Calculations on N on O's site with added H near the interface of amorphous Al2O3 on bixbyite In2O3(001) (2.5 Å into the bixbyite In2O3 from interface 1) with TASK (remark: one site in one model; a metastable level in HSE06; the passivant doesn't stay bonded at the defect; the same calculation in HSE06 missed its lab check) yield a (+4/+3) charge-transition level measured from the valence-band top of bixbyite In2O3 of 0.84 eV and a (+3/+2) charge-transition level measured from the valence-band top of bixbyite In2O3 of 0.68 eV.